Computed values

## trigonal Sc2TaC2 [P-3m1, trigonal]
a learned potential, harmonic, on a structure that the potential relaxed and DFT didn't results
wavenumber of the lowest-lying q = 0 optical phonon computed with an ML potential (negative for an unstable mode): 182 cm⁻¹
MLIP highest zone-center phonon frequency without the non-analytical correction: 659 cm⁻¹
MLIP-predicted frequency of the softest cell-doubling mode (negative for an unstable mode): 42 cm⁻¹
largest imaginary phonon frequency from a machine-learning potential (given as negative, 0 if none): 0 cm⁻¹
highest phonon frequency from a machine-learned interatomic potential: 686 cm⁻¹
mean phonon frequency ⟨ω⟩ (MLIP): 369 cm⁻¹

## hexagonal Hf5ZnSb3 [P63/mcm, hexagonal]
a learned potential, harmonic, on a structure that the potential relaxed and DFT didn't results
wavenumber of the lowest-lying q = 0 optical phonon computed with an ML potential (negative for an unstable mode): 62 cm⁻¹
MLIP highest zone-center phonon frequency without the non-analytical correction: 217 cm⁻¹
MLIP-predicted frequency of the softest cell-doubling mode (negative for an unstable mode): 45 cm⁻¹
largest imaginary phonon frequency from a machine-learning potential (given as negative, 0 if none): 0 cm⁻¹
highest phonon frequency from a machine-learned interatomic potential: 221 cm⁻¹
mean phonon frequency ⟨ω⟩ (MLIP): 134 cm⁻¹

## Gd2GaSbO7 [Imma]
a learned potential, harmonic, on a structure that the potential relaxed and DFT didn't results
wavenumber of the lowest-lying q = 0 optical phonon computed with an ML potential (negative for an unstable mode): 43 cm⁻¹
MLIP highest zone-center phonon frequency without the non-analytical correction: 796 cm⁻¹
MLIP-predicted frequency of the softest cell-doubling mode (negative for an unstable mode): 47 cm⁻¹
largest imaginary phonon frequency from a machine-learning potential (given as negative, 0 if none): 0 cm⁻¹
highest phonon frequency from a machine-learned interatomic potential: 805 cm⁻¹
mean phonon frequency ⟨ω⟩ (MLIP): 357 cm⁻¹

## cubic LiTCB (LiBC4N4) [P-43m, cubic]
a learned potential, harmonic, on a structure that the potential relaxed and DFT didn't results
wavenumber of the lowest-lying q = 0 optical phonon computed with an ML potential (negative for an unstable mode): 63 cm⁻¹
MLIP highest zone-center phonon frequency without the non-analytical correction: 2312 cm⁻¹
MLIP-predicted frequency of the softest cell-doubling mode (negative for an unstable mode): 29 cm⁻¹
largest imaginary phonon frequency from a machine-learning potential (given as negative, 0 if none): 0 cm⁻¹
highest phonon frequency from a machine-learned interatomic potential: 2313 cm⁻¹
mean phonon frequency ⟨ω⟩ (MLIP): 633 cm⁻¹

## ScTi2N3 [P-3m1]
a learned potential, harmonic, on a structure that the potential relaxed and DFT didn't results
wavenumber of the lowest-lying q = 0 optical phonon computed with an ML potential (negative for an unstable mode): 210 cm⁻¹
MLIP highest zone-center phonon frequency without the non-analytical correction: 621 cm⁻¹
MLIP-predicted frequency of the softest cell-doubling mode (negative for an unstable mode): 131 cm⁻¹
largest imaginary phonon frequency from a machine-learning potential (given as negative, 0 if none): 0 cm⁻¹
highest phonon frequency from a machine-learned interatomic potential: 656 cm⁻¹
mean phonon frequency ⟨ω⟩ (MLIP): 414 cm⁻¹

## cubic TiCu5 [F-43m, cubic], element: Ti
a learned potential, harmonic, on a structure that the potential relaxed and DFT didn't results
wavenumber of the lowest-lying q = 0 optical phonon computed with an ML potential (negative for an unstable mode): 66 cm⁻¹
MLIP highest zone-center phonon frequency without the non-analytical correction: 388 cm⁻¹
MLIP-predicted frequency of the softest cell-doubling mode (negative for an unstable mode): 62 cm⁻¹
largest imaginary phonon frequency from a machine-learning potential (given as negative, 0 if none): 0 cm⁻¹
highest phonon frequency from a machine-learned interatomic potential: 388 cm⁻¹
mean phonon frequency ⟨ω⟩ (MLIP): 170 cm⁻¹

## Y3Se4 [Cmmm]
a learned potential, harmonic, on a structure that the potential relaxed and DFT didn't results
wavenumber of the lowest-lying q = 0 optical phonon computed with an ML potential (negative for an unstable mode): 79 cm⁻¹
MLIP highest zone-center phonon frequency without the non-analytical correction: 225 cm⁻¹
MLIP-predicted frequency of the softest cell-doubling mode (negative for an unstable mode): 39 cm⁻¹
largest imaginary phonon frequency from a machine-learning potential (given as negative, 0 if none): 0 cm⁻¹
highest phonon frequency from a machine-learned interatomic potential: 225 cm⁻¹
mean phonon frequency ⟨ω⟩ (MLIP): 146 cm⁻¹

## Ag2SiO3 [Cmc21]
a learned potential, harmonic, on a structure that the potential relaxed and DFT didn't results
wavenumber of the lowest-lying q = 0 optical phonon computed with an ML potential (negative for an unstable mode): 39 cm⁻¹
MLIP highest zone-center phonon frequency without the non-analytical correction: 1005 cm⁻¹
MLIP-predicted frequency of the softest cell-doubling mode (negative for an unstable mode): 24 cm⁻¹
largest imaginary phonon frequency from a machine-learning potential (given as negative, 0 if none): 0 cm⁻¹
highest phonon frequency from a machine-learned interatomic potential: 1050 cm⁻¹
mean phonon frequency ⟨ω⟩ (MLIP): 360 cm⁻¹

## hexagonal ScInO3 [P63cm, hexagonal]
a learned potential, harmonic, on a structure that the potential relaxed and DFT didn't results
wavenumber of the lowest-lying q = 0 optical phonon computed with an ML potential (negative for an unstable mode): 74 cm⁻¹
MLIP highest zone-center phonon frequency without the non-analytical correction: 701 cm⁻¹
MLIP-predicted frequency of the softest cell-doubling mode (negative for an unstable mode): 49 cm⁻¹
largest imaginary phonon frequency from a machine-learning potential (given as negative, 0 if none): 0 cm⁻¹
highest phonon frequency from a machine-learned interatomic potential: 746 cm⁻¹
mean phonon frequency ⟨ω⟩ (MLIP): 352 cm⁻¹

## orthorhombic Cs2PdBi2 [Cmcm, orthorhombic]
a learned potential, harmonic, on a structure that the potential relaxed and DFT didn't results
wavenumber of the lowest-lying q = 0 optical phonon computed with an ML potential (negative for an unstable mode): 28 cm⁻¹
MLIP highest zone-center phonon frequency without the non-analytical correction: 193 cm⁻¹
MLIP-predicted frequency of the softest cell-doubling mode (negative for an unstable mode): -6 cm⁻¹
highest phonon frequency from a machine-learned interatomic potential: 193 cm⁻¹

## monoclinic CoPdAs4 [P2/m, monoclinic]
a learned potential, harmonic, on a structure that the potential relaxed and DFT didn't results
wavenumber of the lowest-lying q = 0 optical phonon computed with an ML potential (negative for an unstable mode): 130 cm⁻¹
MLIP highest zone-center phonon frequency without the non-analytical correction: 316 cm⁻¹
MLIP-predicted frequency of the softest cell-doubling mode (negative for an unstable mode): 54 cm⁻¹
largest imaginary phonon frequency from a machine-learning potential (given as negative, 0 if none): 0 cm⁻¹
highest phonon frequency from a machine-learned interatomic potential: 328 cm⁻¹
mean phonon frequency ⟨ω⟩ (MLIP): 197 cm⁻¹

## monoclinic Hf2CoAs [P21/m, monoclinic]
a learned potential, harmonic, on a structure that the potential relaxed and DFT didn't results
wavenumber of the lowest-lying q = 0 optical phonon computed with an ML potential (negative for an unstable mode): 89 cm⁻¹
MLIP highest zone-center phonon frequency without the non-analytical correction: 257 cm⁻¹
MLIP-predicted frequency of the softest cell-doubling mode (negative for an unstable mode): 51 cm⁻¹
largest imaginary phonon frequency from a machine-learning potential (given as negative, 0 if none): 0 cm⁻¹
highest phonon frequency from a machine-learned interatomic potential: 274 cm⁻¹
mean phonon frequency ⟨ω⟩ (MLIP): 156 cm⁻¹

## LaPd2Al2 [P4/nmm]
a learned potential, harmonic, on a structure that the potential relaxed and DFT didn't results
wavenumber of the lowest-lying q = 0 optical phonon computed with an ML potential (negative for an unstable mode): 64 cm⁻¹
MLIP highest zone-center phonon frequency without the non-analytical correction: 302 cm⁻¹
MLIP-predicted frequency of the softest cell-doubling mode (negative for an unstable mode): 32 cm⁻¹
largest imaginary phonon frequency from a machine-learning potential (given as negative, 0 if none): 0 cm⁻¹
highest phonon frequency from a machine-learned interatomic potential: 302 cm⁻¹
mean phonon frequency ⟨ω⟩ (MLIP): 164 cm⁻¹

## rhombohedral BaZr4Te8 [R-3m, rhombohedral]
a learned potential, harmonic, on a structure that the potential relaxed and DFT didn't results
wavenumber of the lowest-lying q = 0 optical phonon computed with an ML potential (negative for an unstable mode): 47 cm⁻¹
MLIP highest zone-center phonon frequency without the non-analytical correction: 239 cm⁻¹
MLIP-predicted frequency of the softest cell-doubling mode (negative for an unstable mode): 18 cm⁻¹
largest imaginary phonon frequency from a machine-learning potential (given as negative, 0 if none): 0 cm⁻¹
highest phonon frequency from a machine-learned interatomic potential: 242 cm⁻¹
mean phonon frequency ⟨ω⟩ (MLIP): 115 cm⁻¹

## tetragonal Cs3ReO4 [I-42m, tetragonal]
a learned potential, harmonic, on a structure that the potential relaxed and DFT didn't results
wavenumber of the lowest-lying q = 0 optical phonon computed with an ML potential (negative for an unstable mode): 55 cm⁻¹
MLIP highest zone-center phonon frequency without the non-analytical correction: 849 cm⁻¹
MLIP-predicted frequency of the softest cell-doubling mode (negative for an unstable mode): -27 cm⁻¹
largest imaginary phonon frequency from a machine-learning potential (given as negative, 0 if none): -27 cm⁻¹
highest phonon frequency from a machine-learned interatomic potential: 852 cm⁻¹

## LaAgZnAs2 [P3m1]
a learned potential, harmonic, on a structure that the potential relaxed and DFT didn't results
wavenumber of the lowest-lying q = 0 optical phonon computed with an ML potential (negative for an unstable mode): 62 cm⁻¹
MLIP highest zone-center phonon frequency without the non-analytical correction: 195 cm⁻¹
MLIP-predicted frequency of the softest cell-doubling mode (negative for an unstable mode): 10 cm⁻¹
largest imaginary phonon frequency from a machine-learning potential (given as negative, 0 if none): 0 cm⁻¹
highest phonon frequency from a machine-learned interatomic potential: 219 cm⁻¹
mean phonon frequency ⟨ω⟩ (MLIP): 129 cm⁻¹

## rhombohedral discandium carbide (Sc2C) [R-3m, rhombohedral]
a learned potential, harmonic, on a structure that the potential relaxed and DFT didn't results
wavenumber of the lowest-lying q = 0 optical phonon computed with an ML potential (negative for an unstable mode): 217 cm⁻¹
MLIP highest zone-center phonon frequency without the non-analytical correction: 491 cm⁻¹
MLIP-predicted frequency of the softest cell-doubling mode (negative for an unstable mode): 68 cm⁻¹
largest imaginary phonon frequency from a machine-learning potential (given as negative, 0 if none): 0 cm⁻¹
highest phonon frequency from a machine-learned interatomic potential: 610 cm⁻¹
mean phonon frequency ⟨ω⟩ (MLIP): 313 cm⁻¹

## SrPt2As2 [P4/nmm], element: Sr
a learned potential, harmonic, on a structure that the potential relaxed and DFT didn't results
wavenumber of the lowest-lying q = 0 optical phonon computed with an ML potential (negative for an unstable mode): -50 cm⁻¹
MLIP highest zone-center phonon frequency without the non-analytical correction: 226 cm⁻¹
MLIP-predicted frequency of the softest cell-doubling mode (negative for an unstable mode): -50 cm⁻¹
largest imaginary phonon frequency from a machine-learning potential (given as negative, 0 if none): -52 cm⁻¹
highest phonon frequency from a machine-learned interatomic potential: 248 cm⁻¹

## triclinic Na4Mn3Sb2O10 [P-1, triclinic]
a learned potential, harmonic, on a structure that the potential relaxed and DFT didn't results
wavenumber of the lowest-lying q = 0 optical phonon computed with an ML potential (negative for an unstable mode): 54 cm⁻¹
MLIP highest zone-center phonon frequency without the non-analytical correction: 656 cm⁻¹
MLIP-predicted frequency of the softest cell-doubling mode (negative for an unstable mode): 31 cm⁻¹
largest imaginary phonon frequency from a machine-learning potential (given as negative, 0 if none): 0 cm⁻¹
highest phonon frequency from a machine-learned interatomic potential: 683 cm⁻¹
mean phonon frequency ⟨ω⟩ (MLIP): 331 cm⁻¹

## tetragonal Ba6Ga2O8(O2) [I4/m, tetragonal]
a learned potential, harmonic, on a structure that the potential relaxed and DFT didn't results
wavenumber of the lowest-lying q = 0 optical phonon computed with an ML potential (negative for an unstable mode): 34 cm⁻¹
MLIP highest zone-center phonon frequency without the non-analytical correction: 981 cm⁻¹
MLIP-predicted frequency of the softest cell-doubling mode (negative for an unstable mode): 38 cm⁻¹
largest imaginary phonon frequency from a machine-learning potential (given as negative, 0 if none): 0 cm⁻¹
highest phonon frequency from a machine-learned interatomic potential: 981 cm⁻¹
mean phonon frequency ⟨ω⟩ (MLIP): 262 cm⁻¹

## monoclinic thallous thiocarbonate (Tl2CS3) [C2/c, monoclinic]
a learned potential, harmonic, on a structure that the potential relaxed and DFT didn't results
wavenumber of the lowest-lying q = 0 optical phonon computed with an ML potential (negative for an unstable mode): 32 cm⁻¹
MLIP highest zone-center phonon frequency without the non-analytical correction: 930 cm⁻¹
MLIP-predicted frequency of the softest cell-doubling mode (negative for an unstable mode): 18 cm⁻¹
largest imaginary phonon frequency from a machine-learning potential (given as negative, 0 if none): 0 cm⁻¹
highest phonon frequency from a machine-learned interatomic potential: 941 cm⁻¹
mean phonon frequency ⟨ω⟩ (MLIP): 244 cm⁻¹

## Ti3WMo2B4 [Amm2], element: B
a learned potential, harmonic, on a structure that the potential relaxed and DFT didn't results
wavenumber of the lowest-lying q = 0 optical phonon computed with an ML potential (negative for an unstable mode): 179 cm⁻¹
MLIP highest zone-center phonon frequency without the non-analytical correction: 684 cm⁻¹
MLIP-predicted frequency of the softest cell-doubling mode (negative for an unstable mode): 107 cm⁻¹
largest imaginary phonon frequency from a machine-learning potential (given as negative, 0 if none): 0 cm⁻¹
highest phonon frequency from a machine-learned interatomic potential: 684 cm⁻¹
mean phonon frequency ⟨ω⟩ (MLIP): 372 cm⁻¹

## MgTi4N5 [Immm]
a learned potential, harmonic, on a structure that the potential relaxed and DFT didn't results
wavenumber of the lowest-lying q = 0 optical phonon computed with an ML potential (negative for an unstable mode): 173 cm⁻¹
MLIP highest zone-center phonon frequency without the non-analytical correction: 624 cm⁻¹
MLIP-predicted frequency of the softest cell-doubling mode (negative for an unstable mode): 47 cm⁻¹
largest imaginary phonon frequency from a machine-learning potential (given as negative, 0 if none): 0 cm⁻¹
highest phonon frequency from a machine-learned interatomic potential: 668 cm⁻¹
mean phonon frequency ⟨ω⟩ (MLIP): 414 cm⁻¹

## rhombohedral Sr4CaAl9 [R-3m, rhombohedral], element: Al
a learned potential, harmonic, on a structure that the potential relaxed and DFT didn't results
wavenumber of the lowest-lying q = 0 optical phonon computed with an ML potential (negative for an unstable mode): 73 cm⁻¹
MLIP highest zone-center phonon frequency without the non-analytical correction: 331 cm⁻¹
MLIP-predicted frequency of the softest cell-doubling mode (negative for an unstable mode): 36 cm⁻¹
largest imaginary phonon frequency from a machine-learning potential (given as negative, 0 if none): 0 cm⁻¹
highest phonon frequency from a machine-learned interatomic potential: 331 cm⁻¹
mean phonon frequency ⟨ω⟩ (MLIP): 171 cm⁻¹